Calculated properties

[GGA-PBE] GeSc₂Se₂S₂ (Imm2): GeSc₂Se₄–GeSc₂S₄ mixing energy (I4̄m2 endmembers as reference) = 11.69 meV per atom